Simulation summary

Formula  Case  Functional  Remark  Mean Br-Hf ICOHP (added Br bonded to 1 Hf) [eV]  Mean Br-Hf bond order ICOBI (added Br bonded to 1 Hf)
a-HfO2 (initially 6.7 OH/nm²) with 1.7 OH/nm² replaced by Br  cell area 1.20 nm²  r2SCAN+rVV10  a rebuilt layer, which a real surface needn't reach; from a provisional projection; one patch of a glass that a learned potential made  -3.77  0.67